Computed values

r2SCAN+rVV10 predicts that RbBiH2F8 (space group P-1) has a mean net atomic charge of Rb from Bader analysis of 0.94 e, a mean net atomic charge of Bi from Bader analysis of 3.02 e, a mean net atomic charge of H from Bader analysis of 0.76 e and a mean net atomic charge of F from Bader analysis of -0.68 e.

r²SCAN predicts that Ca2Cu2Al (space group C2/c) has a mean net atomic charge of Ca from Bader analysis of 1.32 e, a mean net atomic charge of Cu from Bader analysis of -1.33 e and a mean net atomic charge of Al from Bader analysis of 0.02 e.